Simulation summary

When a Ge atom (bonded to 5 O at 1.75 to 2.00 Å; 3.3 Å from the defect's centre; 2.9 Å into the amorphous GeO2 from the interface) at interstitial H (charge -1; 0.1 Å into the amorphous GeO2 from the interface) in a stack of GeO2 on Ge(001) is calculated with HSE06 (remark: one small model of the interface; includes a wider rearrangement of the stack; atoms move off their sites), the net charge on Ge from ground-state IAO population analysis is 1.61 e.